Computed values

At the PBE level, orthorhombic HfO₃Pb (Pna2₁) shows a net magnetization of 0.00 μ_B/atom.

At the HSE06 level, Sr(SeCN)2 (C2/c) shows a calculated Eg^dir of 4.46 eV.

When FeF3 (P6/mmm) is measured, the Curie-Weiss temperature is -600 K (hexagonal tungsten bronze, approximate value). At the r²SCAN linear response level, FeF3 (P6/mmm) shows a Weiss constant θ from linear-response Jij of -682 K.

Experiment gives Al(OH)3 (gibbsite (hydrargillite), P21/c) a formation enthalpy of -1300 kJ/mol (298 K). At the r²SCAN+rVV10 level, Al(OH)3 (Cc) shows a ΔEf of -1.90 eV/atom.

According to r²SCAN+rVV10, monoclinic Cl₁₄Pd₅ (C2/m) (gap: HSE06, wavelength: 589, thickness: 500) has a calculated EP at the smallest direct gap of 0.05 eV.

At the r²SCAN+rVV10 level, rhombohedral CaEu₂O₆W (R-3) shows a max. atomic moment of 6.60 μB, a spontaneous magnetization of 1.21 T and a min(E_non-FM) − EFM of 2 meV per magnetic atom.

According to r²SCAN, hexagonal B₄Ta (P6₃/mmc) has a crystallographic density Dx of 8.53 g cm⁻³, a cohesion energy of 6.80 eV/atom and a density of states at the Fermi energy of 0.24 per eV per atom.

At the r²SCAN+rVV10 level, orthorhombic AuO₂Rb (Cmcm) shows a shear modulus of elasticity of 15 GPa and a modulus of elasticity of 39 GPa.

Experiment gives Cl6Cs2LaLi (elpasolite, Fm-3m) a density of 3.3 g/cm³ (single crystal, Ce-doped). According to r²SCAN+rVV10, elpasolite Cl₆Cs₂LaLi (Fm-3m) has a crystallographic density Dx of 3.47 g cm⁻³, an energy relative to the most stable decomposition products of 14 meV atom⁻¹ and a cohesion energy of 4.06 eV/atom.

At the HSE06 level, triclinic As₅Br₂₁Pd₃ (P-1) shows a calculated Eg^dir of 2.03 eV.

According to r²SCAN+rVV10, monoclinic BaCl₃O₃Re (Pc) has a volume of 21.1 Å^3/atom.

According to HSE06, trigonal F₆K₂Pd (P-3m1) has a calculated energy gap of 4.39 eV.

According to r²SCAN+U+rVV10, monoclinic Cl₇ReW (C2/m) has a ΔEf of -0.92 eV/atom.

According to an independent-particle absorption spectrum (r²SCAN+rVV10, shifted to HSE06's gap), rhombohedral Cs₂O₃Pb₂ (R-3m) (gap: HSE06, wavelength: 589, thickness: 500) has a calculated absorption onset offset E_onset − Eg of 0.03 eV, a spread in the absorption edge across light polarizations of 0.44 eV, an α(589 nm) of 2.19 per μm, a theoretical maximum solar cell efficiency for a film 500 nm thick of 21.8 %, a RI at 589 nm of 2.35 and an optical birefringence at 589 nm of 0.187.

At the PBEsol+DMFT at 600 K, paramagnetic level, rhombohedral MnO₃Tc (R3c) (double counting: following, kelvin: 600) shows a DMFT spectral gap in the paramagnetic state of 1.6 eV, a largest persistent on-site moment along one axis in the paramagnetic DMFT solution of 4.8 μB and a max. local √⟨m_z²⟩ (DMFT) of 4.83 μB.

At the r²SCAN+U level, tetragonal CrF₂H (I4₁/amd) shows a max. atomic moment of 2.24 μB, a spontaneous magnetization of 0.00 T and a min(E_non-FM) − EFM of -26.2 meV per magnetic atom.

According to r²SCAN+rVV10, cubic Cs₂I₆NaY (Fm-3m) has a ΔEf of -1.68 eV/atom.

At the r²SCAN+rVV10 level, monoclinic Bi₂₅Cl₂₇O₂₄ (Cm) shows a crystallographic density Dx of 7.24 g cm⁻³, an energy relative to the most stable decomposition products of 10 meV atom⁻¹ and a cohesion energy of 3.68 eV/atom.

At the r²SCAN level, monoclinic BeOs₂SiV₄ (Pm) shows a volume of 12.5 Å^3/atom.

At the PBE level, orthorhombic Cl₄MnNa₂ (Pbam) shows a calculated Eg^dir of 2.51 eV.

At the r²SCAN level, hexagonal AgLaSn (10-12) (P6₃mc) shows an E_surf of 0.94 J/m2.

As measured, HfLi2O3 (C2/c) has a formation enthalpy of -1774 kJ/mol (monoclinic, 298 K). At the LDA level, monoclinic HfLi₂O₃ (C2/c) (compare: structure) shows a V0 (LDA) of 9.47 Å^3/atom and a LDA formation energy of -3.080 eV/atom.

At the r²SCAN+rVV10 level, cubic Cl₆STl₂ (Fm-3m) shows a volume of 25.0 Å^3/atom.

According to r²SCAN, tetragonal CLuNZr (P4/mmm) has a B0 of 207 GPa.

According to r²SCAN+rVV10, AlIrS3 (R3c) has a volume of 16.7 Å^3/atom.

According to r²SCAN, Sc2Nb3Si4 (P21/c) has a volume of 16.8 Å^3/atom.

At the r²SCAN level, cubic AgCoCs₂F₆ (Fm-3m) shows a crystallographic density Dx of 5.35 g cm⁻³ and a cohesion energy of 3.83 eV/atom.

At the r²SCAN+D4 level, monoclinic Bi₂F₃O₄Ta (Cm) shows a crystallographic density Dx of 9.30 g cm⁻³ and an energy relative to the most stable decomposition products of 77 meV atom⁻¹.

At the r²SCAN level, tetragonal As₂Fe₂Na (I4/mmm) shows a ΔEf of -0.30 eV/atom.

According to PBE, monoclinic C₃Ce₂Mo₂ (C2/m) has a volume of 15.2 Å^3/atom.

Experiment gives PtZr (Cmcm) a formation enthalpy of -0.99 eV/atom. According to r²SCAN, orthorhombic PtZr (Pnma) has a ΔEf of -1.19 eV/atom.

According to HSEsol, triclinic KSbSe₂ (P-1) has a ΔEf of -0.75 eV/atom.